- tetragonal PTO (space group P4mm), As_O defect (1-fold site), 1 in 18: PBEsol substitution energy E_sub 6.01 eV
- BaCa3Sn2Sb4 (space group C2): PET-MAD-S 1.6 (machine-learned potential) ΔE_f -0.81 eV per atom
- InAsO4 (space group I41/amd), (100) surface, 10.3 Å film: WC (remark: doubtful: it includes the strain energy of another functional's geometry) surface energy σ 0.48 J m⁻²
- ScMnAsO (space group P4/nmm), neutral O vacancy, 32-atom cell: r2SCAN average outward displacement of the defect's nearest neighbors 0.153 Å, maximum host-atom displacement 0.154 Å
- CaRh2GaSi (space group I4mm): SevenNet-l3i5 (machine-learned potential) bulk modulus B_0 108 GPa
- (11-20) K3Cl2I surface (space group P-3m1), 11.4 Å film: HSE06 theoretical E_g^dir 4.516 eV
- (11-20) MgCd2Zn2Se5 surface (space group R3m), 4.1 Å film: HSE06 ionisation energy 6.48 eV
- (10-10) WMoRu6 surface (space group P-3m1), 9.4 Å film: r2SCAN mean nearest-neighbor separation 2.619 Å, vertical distance between the film's topmost and bottommost nuclei 7.736 Å, shortest interatomic contact 2.559 Å
- Nb5Fe (space group C2/m): r2SCAN average distance between Nb and its 8 nearest neighbours 2.814 Å
- H3OBr, neutral H vacancy in a sheet, 35-atom cell: HSE06 (remark: doubtful) electron affinity 5.98 eV
- AuGa (space group Pnma), Ni_Au defect, 1 in 16: r2SCAN lattice parameter along the a axis 6.073 Å, lattice parameter b 3.603 Å, c 6.358 Å, mean distance between the dopant and its 10 nearest neighbours 2.722 Å, change in cell volume per atom -1.966 %
- (110) Ti2RuAu surface (space group P4/mmm), 10.7 Å film: HSE12s+SOC (remark: doubtful: it includes the strain energy of another functional's geometry) surface energy σ 1.88 J m⁻²
- Mg2Zr2Ti (space group I4/mmm), neutral Zr_i defect, 65-atom cell: r2SCAN+SOC density of states within about 0.4 eV of the Fermi energy 0.716 states/eV per atom
- (100) Pd2Cu2InSn surface (space group I4mm), 3.8 Å film: vdW-DF2 work function φ 4.49 eV
- Mg2Sc2Pd5Pt7 (space group I-42m): HSEsol theoretical band-gap energy 0.00 eV
- (11-20) BaRhZn2 surface (space group R3m), 6.5 Å film: PBEsol work function φ 3.08 eV
- linzhiite (iron disilicide): r2SCAN+rVV10 density of states within about 0.4 eV of the Fermi energy 0.386 states/eV per atom
- LaTi2Rh2 (space group I4/mmm), (100) surface, 4.3 Å film: r2SCAN+D3(BJ)-ATM+SOC surface energy σ 1.78 J m⁻²
- rock-salt YSb (space group Fm-3m), (001) surface, 9.2 Å film: HSE06 theoretical band-gap energy 0.00 eV
- (110) Nb4Ru5Ni surface (space group C2/m), 8.0 Å film: PBEsol theoretical band-gap energy 0.00 eV
- Y8SiSe3S4 (space group R-3m), neutral V_S defect (site 1 of 2), 32-atom cell: r2SCAN+D3(BJ)-ATM density of states within about 0.4 eV of the Fermi energy 0.377 states/eV per atom
- Sn6Ge14As (space group Cm), close pair: r2SCAN (remark: doubtful) pair association energy (negative favors association) 0.077 eV
- (100) ZrRh2 surface (space group Pnma), 8.3 Å film: PBEsol work function φ 4.03 eV
- Zn4SSe3 (space group Cm), neutral S_Se defect (site 2 of 3), 32-atom cell, from the pure elements: PET-OMAD-S (machine-learned potential) defect formation enthalpy ΔH_f -0.29 eV